First-principles data

bare θ-TaN(0001), ending in Ta, surface Ta atom (bonded to 3 N, and to 2 C and 2 O of the adsorbate; 0.1 Å above the adsorbate-free surface's top heavy atom) beside reacted Mo(CO)6 (split into C5MoO5 (on Ta) and CO (on Ta)), surface coverage 1.12 nm⁻² | RPBE ΔSCF on r²SCAN+rVV10 geometries (remark: its lab check passed, but had no case like this; the surface is metastable, as it has a lower form; other products may be lower) | XPS chemical shift of Ta 4f7/2 from the substrate component -0.20 eV
amorphous HfO2 with 6.7 OH groups/nm², Ta atom (in C8H24N4Ta; bonded to 4 N, and to 2 O of the surface) of the adsorbed product of the step O-H* + Ta(NMe2)5 → O-Ta(NMe2)4* + HNMe2, surface coverage 0.84 nm⁻² | PBEsol ΔSCF on r²SCAN+rVV10 geometries (remark: not checked against measurements; one small patch, and a learned potential made the glass; the product may have lower forms; less sure for a transition metal in a compound) | Ta 4f7/2 XPS shift relative to Ta bonded to 5 N in pentakis(dimethylamido)tantalum vapor 0.35 eV